PBE0-D3(BJ)//ωB97X-D3(BJ) predicts that the gas-phase reaction e + SeCl(NCO) → NCO⁺ + SeCl + 2e (remark: not checked against measurements) has a 0 K thermochemical threshold energy of 14.22 eV.
r²SCAN-D4//ωB97X-D3(BJ) predicts that the gas-phase ion-pair formation e⁻ + RuMeF → RuMe⁺ + F⁻ + e⁻ (remark: not checked against measurements; a ground state's spin is unsure) has a 0 K thermochemical threshold energy of 8.88 eV.